Task: estimate the LAK on r2SCAN geometries result for an O atom (bonded to 2 Ga and 1 Zn at 1.83 to 1.99 Å) in low-density a-InGaZnO₄ (ρ = 4.75 g/cm³) (quenched structure 3, no defects) (remark: such values missed their lab check; a learned potential made the glass).
Answer: ¹⁷O C_Q 4.97 MHz